r2SCAN+rVV10 run on Tl2SrBe2F8 [C2] finished: energy of formation = -3.26 eV/atom
r²SCAN run on Sc3Co6Si2 [Im-3m] finished: energy of formation = -0.48 eV/atom
r²SCAN run on Ba2SrCaPt [P4/mmm] finished: energy of formation = -0.42 eV/atom
r²SCAN run on IrCuSn4 [I41/amd] finished: energy of formation = -0.10 eV/atom
r²SCAN run on YCoIn4 [Pmma] finished: energy of formation = -0.25 eV/atom
r²SCAN run on VFeRu3 [P-1] finished: energy of formation = -0.04 eV/atom
r²SCAN run on Y2Ag5 [Ibam] finished: energy of formation = -0.23 eV/atom
r²SCAN run on Ti4PSe5 [C2/m] finished: energy of formation = -1.29 eV/atom